Simulation summary

formula & space group & theory & result \\
\hline
intermetallic RuCo$_2$Ni & Cm, no. 8 & LDA & near-Fermi-level density of states (DOS, window half-width ≈ 0.2 eV) 1.555 states/eV per atom; average Fermi velocity 2.347 10⁵ m/s; spin polarization near E$_F$ -7.93 %; largest atomic spin magnetic moment 1.006 Bohr magnetons \\
nickel cobalt silicide NiCoSi & P4/nmm, no. 129 & PBEsol+SOC & near-Fermi-level density of states (DOS, window half-width ≈ 0.2 eV) 1.055 states/eV per atom; largest atomic spin magnetic moment 0.346 Bohr magnetons; maximum absolute site-resolved orbital moment m$_{orb}$ 0.025 Bohr magnetons \\